First-principles data

When TaNbMo₃Mn (R3m, rhombohedral) is calculated with MACE-MPA-0 (machine-learned potential), the shear modulus (VRH average) is 66.77 GPa, the modulus of elasticity (Hill average) is 179.4 GPa, the second-order elastic constant C11 is 316.3 GPa, the second-order elastic constant C12 is 165.0 GPa, the second-order elastic constant C13 is 125.2 GPa and the second-order elastic constant C33 is 270.3 GPa.

When HfSiC₂ (R3m, rhombohedral) is calculated with PET-OMAD-S (machine-learned potential), the shear modulus (VRH average) is 54.59 GPa, the modulus of elasticity (Hill average) is 147.6 GPa, the second-order elastic constant C11 is 285.0 GPa, the second-order elastic constant C12 is 94.32 GPa, the second-order elastic constant C13 is 100.5 GPa and the second-order elastic constant C33 is 334.7 GPa.

When In₂SeS (P6̄m2, hexagonal) is calculated with PET-OMat-S+D3(BJ) (machine-learned potential), the shear modulus (VRH average) is 15.98 GPa, the modulus of elasticity (Hill average) is 40.84 GPa, the second-order elastic constant C11 is 70.67 GPa, the second-order elastic constant C12 is 27.10 GPa, the second-order elastic constant C13 is 13.28 GPa and the second-order elastic constant C33 is 41.56 GPa.

When TaMnP (P4/nmm, tetragonal) is calculated with PET-OMat-S (machine-learned potential), the shear modulus (VRH average) is 104.0 GPa, the modulus of elasticity (Hill average) is 268.8 GPa, the second-order elastic constant C11 is 313.6 GPa, the second-order elastic constant C12 is 214.3 GPa, the second-order elastic constant C13 is 124.0 GPa and the second-order elastic constant C33 is 392.5 GPa.

We ran PET-MAD-S 1.6 (machine-learned potential) on CuSnAl (Fmmm, orthorhombic) and found that its shear modulus (VRH average) is 26.00 GPa and its modulus of elasticity (Hill average) is 70.94 GPa.

When ZrO₂ (Pca2₁, orthorhombic) is calculated with SevenNet-l3i5 (machine-learned potential), the shear modulus (VRH average) is 89.58 GPa, the modulus of elasticity (Hill average) is 232.6 GPa, the relative energy vs. the P21/c polymorph is 23.79 meV per atom, the Voigt-Reuss-Hill Poisson ratio ν_VRH is 0.298, the polycrystalline longitudinal sound velocity is 7.348 km/s and the speed of sound (shear waves, polycrystal) is 3.939 km/s. When ZrO2 (monoclinic, P21/c) is measured, the shear modulus is 96.5 GPa. When ZrO2 (phase not stated) is measured, the Young's modulus is 200 GPa (ceramic, in tension), the Poisson's ratio is 0.3 (engineering ceramic), the longitudinal speed of sound is 7020 m/s (ceramic, sample density 5.70 g/cm3) and the transverse speed of sound is 3660 m/s (ceramic, sample density 5.70 g/cm3).

We ran PBEsol on Cd3SeTe2 (P3m1) (on the lattice of Hg3SeTe2) and found that its shear modulus (VRH average) is 14.60 GPa, its modulus of elasticity (Hill average) is 39.16 GPa, its second-order elastic constant C11 is 64.23 GPa, its second-order elastic constant C12 is 30.83 GPa and its second-order elastic constant C13 is 27.49 GPa.

We ran SevenNet-l3i5 (machine-learned potential) on Li₂NbAsO₆ (R3̄, rhombohedral) and found that its shear modulus (VRH average) is 105.4 GPa, its modulus of elasticity (Hill average) is 260.5 GPa, its second-order elastic constant C11 is 301.6 GPa, its second-order elastic constant C12 is 76.61 GPa, its second-order elastic constant C13 is 108.3 GPa and its second-order elastic constant C33 is 288.8 GPa.

We ran SevenNet-0 (machine-learned potential) on Fe₃NiB₄ (Pmn2₁, orthorhombic) and found that its shear modulus (VRH average) is 81.49 GPa and its modulus of elasticity (Hill average) is 220.1 GPa.

We ran Stillinger-Weber (force field) on Cd6S4SeTe (P3m1) and found that its shear modulus (VRH average) is 33.97 GPa, its modulus of elasticity (Hill average) is 84.96 GPa, its second-order elastic constant C11 is 103.4 GPa, its second-order elastic constant C12 is 35.17 GPa, its second-order elastic constant C13 is 31.21 GPa and its second-order elastic constant C33 is 108.8 GPa.

When Hg3S2Se (P3m1) (on the lattice of Cd3S2Se) is calculated with PET-OMat-S (machine-learned potential), the shear modulus (VRH average) is 15.80 GPa, the modulus of elasticity (Hill average) is 43.14 GPa, the second-order elastic constant C11 is 80.25 GPa, the second-order elastic constant C12 is 41.71 GPa, the second-order elastic constant C13 is 37.50 GPa and the second-order elastic constant C33 is 87.59 GPa.

We ran PET-OMAD-S (machine-learned potential) on cubic perovskite KPbCl₃ and found that its shear modulus (VRH average) is 8.69 GPa, its modulus of elasticity (Hill average) is 23.35 GPa, its second-order elastic constant C11 is 60.28 GPa, its second-order elastic constant C12 is 7.15 GPa, its second-order elastic constant C44 is 3.15 GPa and its Voigt-Reuss-Hill Poisson ratio ν_VRH is 0.343.

We ran PBEsol on CsCl-type IrGa (remark: doubtful: differences from other cells or methods may come from unequal k-meshes, smearings or other settings) and found that its shear modulus (VRH average) is 51.31 GPa, its modulus of elasticity (Hill average) is 144.1 GPa, its second-order elastic constant C11 is 287.3 GPa, its second-order elastic constant C12 is 230.7 GPa, its second-order elastic constant C44 is 76.39 GPa and its Voigt-Reuss-Hill Poisson ratio ν_VRH is 0.404.

When BaPbSn₂O₆ (P4/mmm, tetragonal) is calculated with MACE-MPA-0 (machine-learned potential), the shear modulus (VRH average) is 79.00 GPa, the modulus of elasticity (Hill average) is 198.8 GPa, the Voigt-Reuss-Hill Poisson ratio ν_VRH is 0.258, the polycrystalline longitudinal sound velocity is 5.554 km/s, the speed of sound (shear waves, polycrystal) is 3.171 km/s and the Debye temperature from elastic constants is 431.9 K.

When SiSn (P6₃mc, hexagonal) is calculated with PET-OMAD-S (machine-learned potential), the shear modulus (VRH average) is 29.26 GPa, the modulus of elasticity (Hill average) is 75.13 GPa, the second-order elastic constant C11 is 97.18 GPa, the second-order elastic constant C12 is 40.95 GPa, the second-order elastic constant C13 is 33.16 GPa and the second-order elastic constant C33 is 112.4 GPa.

We ran MACE-MPA-0 (machine-learned potential) on Co₂ZrPt₂ (I4/mmm, tetragonal) and found that its shear modulus (VRH average) is 35.26 GPa, its modulus of elasticity (Hill average) is 98.70 GPa, its second-order elastic constant C11 is 191.2 GPa, its second-order elastic constant C12 is 174.2 GPa, its second-order elastic constant C13 is 124.9 GPa and its second-order elastic constant C33 is 242.7 GPa.